Simulation summary

According to DSH+SOC, antifluorite rubidium oxide (No. 225) (at a pressure of 1 GPa) has a calculated smallest direct gap of 5.183 eV.

According to r2SCANh, RbKCdO2 (No. 107) ((001)-plane biaxial strain: +1.5%) has a calculated smallest direct gap of 2.769 eV and a median energy of the optical transitions of 7.100 eV.

At the r2SCAN+rVV10 level, BaSrO2 (No. 123) shows a calculated smallest direct gap of 2.542 eV.

At the r2SCAN meta-GGA level, PtZr3S6Se2 (No. 166) (-0.8% strain applied along the [0001] axis) shows a calculated smallest direct gap of 0.675 eV.